{"formula": "cubic Pd", "sg": "Fm-3m", "case": "at p = 2.5 GPa", "measured": "Pd (Fm-3m) at ambient pressure: plasma energy = 6.5 eV (crystalline, Drude fit)", "xc": "LDA (VWN)", "DOS within ~0.2 eV of E_F [states/eV per atom]": 2.095, "average electron speed at the Fermi level [10⁵ m/s]": 3.062, "polarization-averaged intraband plasma energy [eV]": 7.593, "direction-averaged ρλ [10⁻¹⁶ Ω m²]": 3.981}